## amorphous InGaZnO4 quenched at 3 K/ps, O atom (bonded to 3 Ga at 1.80 to 1.97 Å), pristine structure from quench run 1
HSE06 on r2SCAN geometries results
remark: such values missed their lab check; a learned potential made the glass
¹⁷O QCC (C_Q): 5.08 MHz